First-principles data

## monoclinic Rh7Ir3 (C2/m)
r2SCAN results
450 nm reflectance: 78 %
550 nm reflectance: 81 %
633 nm reflectance: 81 %
650 nm reflectance: 81 %

## cubic LaYC3 (I2_13)
r2SCAN results
calculated bandgap energy: 0.00 eV

## orthorhombic Tb3Ag3Ga8 (Immm)
r2SCAN results
stiffness matrix element C44: 61.9 GPa
stiffness matrix element C55: 47.8 GPa
stiffness matrix element C66: 71.6 GPa

## monoclinic C16H12FeN8 (C2/c)
r²SCAN+rVV10 shifted to the HSE06 gap results
threshold energy for direct absorption of 1 per micrometer: 3.39 eV
calculated optical absorption onset relative to Eg: 0.00 eV
threshold energy for direct absorption of 10 per micrometer: 3.69 eV
α at 589 nm (direct transitions only): 0.00 per μm
ideal PCE at 0.5 μm absorber thickness (direct transitions only): 1.8 %

## orthorhombic TlCaCrF6 (Imma)
r²SCAN+U results
EFG Vzz (Cr): 5.16 ×10²¹ V/m²
EFG asymmetry (Cr): 0.01
magnitude of CQ(Cr): 18.7 MHz
highest Cr NQR frequency: 9.36 MHz

## tetragonal Sc2Mg2CuAu2Zn (P-4m2)
r2SCAN results
EFG Vzz (Sc): -0.13 ×10²¹ V/m²
EFG asymmetry (Sc): 0.30
magnitude of CQ(Sc): 0.684 MHz
highest Sc NQR frequency: 0.145 MHz
EFG Vzz (Mg): -0.09 ×10²¹ V/m²
EFG asymmetry (Mg): 0.79

## orthorhombic CsLi2Cl2F (Cmcm)
r²SCAN with spin–orbit coupling results
SOC-corrected r2SCAN band gap: 6.11 eV

## tetragonal Pd7GaGe2 (I4/mmm)
r2SCAN results
electronic density of states at the Fermi level N(EF): 0.29 per eV per atom

## monoclinic CuTcCl6 (C2/m)
r²SCAN+rVV10 results
formation energy from the elements: -0.93 eV atom⁻¹

## K3PtP2 (C2/c)
r²SCAN+rVV10 results
unscreened free-carrier plasma energy ħω_p: 2.25 eV
lowest of the three principal unscreened plasma energies: 0.34 eV
lowest bulk plasmon energy: 1.15 eV
transparency window width above the plasmon energy: 0.00 eV
solar absorptance of an opaque sample: 74 %
fraction of daylight transmitted by a 10-nm-thick film: 62 %

## SrLa3In2 (Pmm2)
r2SCAN results
minimum lanthanum–indium bond distance d_min: 3.23 Å
shortest La–La bond length: 3.29 Å
shortest Sr–Sr bond length: 3.59 Å

## triclinic C6H10Cl2N2O (P-1)
r²SCAN+rVV10 shifted to the HSE06 gap results
refractive index n (λ → ∞): 1.76
optical permittivity ε_opt: 3.08
refractive index at 589 nm: 1.79
Δn (long-wavelength limit): 0.260
optical birefringence at 589 nm: 0.291
constringence: 28